DFT results

hydroxylated α-cristobalite SiO<sub>2</sub>(101) (single silanols, 4.9 OH/nm²), gain peak (mostly the O-H stretch of OH bonded to Si) in the infrared difference spectrum (after less before, reacting groups only, field normal to the surface, 20 cm-1 line width) of the step O-SiMe3* + WF6 → O-WF5* + SiMe3F (earlier: SiMe3(NMe2) binds at O-H and loses NMe2 as HNMe2), cell covering 1.6 square nanometres; r²SCAN+rVV10 (remark: not checked against measurements; the product may have lower forms); gain in integrated IR intensity per cell, taken as that of one line of matching height 53 km/mol
the gas-phase protolysis Rh(CH3O)2F4 + CH3OH → Rh(CH3O)3F3 + HF; transition-state theory with Eckart tunneling on ωB97M-V//ωB97X-D3(BJ) (remark: this method missed its lab check on rates); log₁₀ of the rate coefficient in cm³ molecule⁻¹ s⁻¹ at 100 °C in the high-pressure limit -17.9; log₁₀ of the rate coefficient in cm³ molecule⁻¹ s⁻¹ at 200 °C in the high-pressure limit -17.0; log₁₀ of the rate coefficient in cm³ molecule⁻¹ s⁻¹ at 300 °C in the high-pressure limit -16.4; log₁₀ of the rate coefficient in cm³ molecule⁻¹ s⁻¹ at 400 °C in the high-pressure limit -16.0